DFT results

Crystal	Space group	System	Theory	Result
IrNi	#166	Cu at the Ni position, substituted fraction x = 1/16	r²SCAN	D(E) averaged from about 0.4 eV below to about 0.4 eV above EF 1.323 states/eV per atom
Ge4Ni2Zr3	#12	(010) surface plane, t_film = 6.0 Å	HSE06	work function φ 4.31 eV
CdIn2SiAs4	I-42m	-	r²SCAN	bulk modulus B 63 GPa
Cd2OSe	Cmc21	(100) surface, 7.5 Å film	LDA	electron affinity 4.81 eV
NbMoS2Se2	-	As substituting for S (next to 1 Mo and 2 Nb) in a sheet, 1 in 12	r²SCAN	energy of substitution 2.25 eV
Ba3Ti2SnO9	P-3m1	neutral Ti vacancy, 30-atom cell	r²SCAN	mean outward displacement of first-shell atoms from the defect site 0.208 Å; maximum displacement of a host atom from its unrelaxed position 0.297 Å
Ba2Bi2In2P	#12	(010) surface plane, t_film = 10.8 Å	r²SCAN	surface energy 0.57 J m-2
AmAs	#225	-	rVV10	mean atomic volume 26.7 Å³/atom